Formula & Symmetry & Theory & Volume [Å³/atom] \\
\hline
Te2P2Se & C2/m, monoclinic & SCAN+rVV10 & 24.4 \\
AlSH & P1 & rVV10 & 19.0 \\
PbSn3Rh2 & Fmm2, orthorhombic & r2SCAN & 20.3 \\
CoSi & P2_1/c, monoclinic & optB88-vdW & 11.1 \\
BaMgBiF & P4/nmm & PET-MAD-S 1.6 (machine-learned potential) & 27.0 \\
Lu2S2Te & P-3m1, trigonal & PBEsol & 24.3 \\
Cd2TeSe & P-4m2, tetragonal & PBEsol & 31.1 \\
Nb2YK2CsO8 & P-3m1, trigonal & PBEsol & 18.2 \\